Computed values

We ran r²SCAN on HSE06 geometries on vanadium (V, which isn't a vacancy) on Si's site in 3C-SiC (space group F-43m) (3C polytype, charge 0, spin 1/2, about D2d symmetry, nucleus: Si with 4 C at 1.88 to 1.89 Å, 3.09 Å from the atom with the most spin, mean of 4 alike) and found that its spin-up minus spin-down electron count in the atom's Voronoi cell is 0.000 electrons.
When a nearest-neighbor C_O–Mg_Hf pair in HfZrO₄ (hafnium zirconate) (space group No. 7) (polar orthorhombic phase, Hf and Zr in alternate (001) planes, charge +1, spin 1/2, on the O site with 2 Hf and 1 Zr at a mean 2.11 Å, about C1 symmetry, nucleus: Hf with 6 O at 2.10 to 2.27 Å and 1 C at 2.26 Å, 2.26 Å from the atom with the most spin) is calculated with PBEsol on HSE06 geometries (remark: this charge is never the stable one), the spin-up minus spin-down electron count in the atom's Voronoi cell is 0.067 electrons.
When a nearest-neighbor F_O–Zr_Al pair in corundum (aluminum(III) oxide) (charge +1, spin 1/2, about C1 symmetry, nucleus: Zr with 5 O at 1.99 to 2.16 Å and 1 F at 2.12 Å, part of the defect and with the most spin) is calculated with PBEsol on HSE06 geometries, the spin-up minus spin-down electron count in the atom's Voronoi cell is 0.633 electrons.
We ran PBEsol on HSE06 geometries on Ni on Sn's site in rutile SnO2 (space group P42/mnm) (charge +1, spin 1/2, about C2v symmetry, nucleus: Sn with 6 O at 2.06 to 2.09 Å, 4.89 Å from the atom with the most spin, mean of 4 alike) and found that its spin-up minus spin-down electron count in the atom's Voronoi cell is -0.001 electrons.
When vanadium at the Zr position in monoclinic zirconium(IV) oxide (space group No. 14) (charge 0, spin 1/2, about C1 symmetry, nucleus: V with 6 O at 1.76 to 2.35 Å, part of the defect and with the most spin) is calculated with PBEsol on HSE06 geometries, the spin-up minus spin-down electron count in the atom's Voronoi cell is 0.955 electrons.
When a nearest-neighbor Zn_Si–Niᵢ pair in elemental silicon-I (charge 0, spin 1, about C3v symmetry, nucleus: Ni with 1 Zn at 2.30 Å and 6 Si at 2.48 to 2.59 Å, part of the defect and with the most spin) is calculated with HSE06 (remark: the ground state is unsure), the spin-up minus spin-down electron count in the atom's Voronoi cell is 0.867 electrons, the s contribution to the site's PAW-sphere spin magnetisation is -0.001 electrons, the p-orbital spin population in the atom's PAW sphere is 0.007 electrons and the Nd↑ − Nd↓ in the atom's PAW sphere is 0.865 electrons.
When F on O's site next to Sc on Hf's site in HfO2 (space group Pca21) (charge +1, spin 1/2, on the O site with 3 Hf at a mean 2.10 Å, about C1 symmetry, nucleus: Hf with 7 O at 2.03 to 2.24 Å, 2.24 Å from the atom with the most spin) is calculated with HSE06 (remark: a lower, rearranged state exists; the electron may be partly the host's own), the spin-up minus spin-down electron count in the atom's Voronoi cell is -0.012 electrons, the p-orbital spin population in the atom's PAW sphere is -0.001 electrons and the Nd↑ − Nd↓ in the atom's PAW sphere is -0.012 electrons.
We ran PBEsol on HSE06 geometries on a nearest-neighbor La_Hf–P_Si pair in HfSiO₄ (hafnium(IV) silicate) (space group No. 141) (charge -1, spin 1/2, about C1 symmetry, nucleus: Hf with 8 O at 2.11 to 2.27 Å, 3.68 Å from the atom with the most spin) (remark: this charge is never the stable one) and found that its spin-up minus spin-down electron count in the atom's Voronoi cell is 0.012 electrons.
When a nearest-neighbor F_O–La_Zr pair in ZrSiO₄ (zirconium(IV) silicate) (space group No. 141) (charge -1, spin 1/2, about Cs symmetry, nucleus: Si with 4 O at 1.61 to 1.63 Å, 3.66 Å from the atom with the most spin, mean of 2 alike) is calculated with HSE06 (remark: this charge is never the stable one), the spin-up minus spin-down electron count in the atom's Voronoi cell is 0.005 electrons, the p-orbital spin population in the atom's PAW sphere is 0.002 electrons and the Nd↑ − Nd↓ in the atom's PAW sphere is 0.002 electrons.
When N on O's site next to interstitial H in hexagonal La2O3 (space group P-3m1) (charge -1, spin 1/2, on the O site with 6 La at a mean 2.73 Å, about C3v symmetry, nucleus: La with 7 O at 2.30 to 2.78 Å, 4.6 Å from the atom with the most spin, mean of 3 alike) is calculated with PBEsol on HSE06 geometries (remark: this charge is never the stable one), the spin-up minus spin-down electron count in the atom's Voronoi cell is 0.008 electrons.
We ran PBEsol on HSE06 geometries on Pt_Ga in ZB gallium monoarsenide (charge 0, spin 3/2, about Td symmetry, nucleus: Ga with 4 As at 2.45 to 2.46 Å, 6.92 Å from the atom with the most spin, mean of 12 alike) (remark: the ground state is unsure) and found that its spin-up minus spin-down electron count in the atom's Voronoi cell is 0.002 electrons.
When Pt_Ga in alpha-gallium mononitride (charge +2, spin 1/2, about Cs symmetry, nucleus: Pt with 4 N at 1.96 to 1.98 Å, part of the defect and with the most spin) is calculated with HSE06, the spin-up minus spin-down electron count in the atom's Voronoi cell is 0.406 electrons, the s contribution to the site's PAW-sphere spin magnetisation is -0.003 electrons, the p-orbital spin population in the atom's PAW sphere is 0.022 electrons and the Nd↑ − Nd↓ in the atom's PAW sphere is 0.328 electrons.
When a nearest-neighbor In_Ge–V_Ge pair in germanium-I (at the measured lattice, charge -2, spin 1/2, about C2h symmetry, nucleus: Ge with 4 Ge at 2.45 to 2.49 Å, 4.61 Å from the atom with the most spin, mean of 2 alike) is calculated with HSE06 (remark: probably depends on the cell's size; sensitive to the k-mesh), the spin-up minus spin-down electron count in the atom's Voronoi cell is -0.003 electrons, the s contribution to the site's PAW-sphere spin magnetisation is -0.001 electrons and the p-orbital spin population in the atom's PAW sphere is -0.001 electrons.
When a nearest-neighbor P_Si–S_O pair in alpha-quartz silicon(IV) oxide (charge 0, spin 1/2, about C1 symmetry, nucleus: P with 3 O at 1.59 to 1.63 Å and 1 S at 2.23 Å, part of the defect and with the most spin) is calculated with PBEsol on HSE06 geometries (remark: this charge is never the stable one), the spin-up minus spin-down electron count in the atom's Voronoi cell is 0.387 electrons.
We ran r²SCAN on HSE06 geometries on a nearest-neighbor Cd_Ga–Zn_Ga pair in zinc-blende gallium monophosphide (space group No. 216) (charge -1, spin 1/2, about Cs symmetry, nucleus: P with 3 Ga at 2.34 to 2.36 Å and 1 Zn at 2.39 Å, 3.69 Å from the atom with the most spin) and found that its spin-up minus spin-down electron count in the atom's Voronoi cell is 0.109 electrons.
We ran PBEsol on HSE06 geometries on Ta on Al's site in wurtzite AlN (space group P63mc) (charge 0, spin 1, about C3v symmetry, nucleus: Ta with 5 N at 2.04 to 2.65 Å, part of the defect and with the most spin) and found that its spin-up minus spin-down electron count in the atom's Voronoi cell is 1.155 electrons.
We ran HSE06 on a nearest-neighbor O_P–Hᵢ pair in cubic indium monophosphide (space group No. 216) (charge +1, spin 1/2, about C3v symmetry, nucleus: P with 4 In at 2.54 to 2.56 Å, 3.98 Å from the atom with the most spin, mean of 3 alike) (remark: this charge is never the stable one) and found that its spin-up minus spin-down electron count in the atom's Voronoi cell is 0.056 electrons, its s contribution to the site's PAW-sphere spin magnetisation is 0.003 electrons, its p-orbital spin population in the atom's PAW sphere is 0.026 electrons and its Nd↑ − Nd↓ in the atom's PAW sphere is 0.002 electrons.